DFT results

Ca2PF (space group Pmmn) / r2SCAN / m_h* along the lightest direction: 0.17 m_0 / m*_DOS,h: 1.70 m_0 / vertical energy spacing from the valence band edge to the next band below: 0.05 eV / minimum splitting between the top two valence bands near the VBM: 0.00 eV / splitting between the spin-up and spin-down valence band maxima: 0.00 eV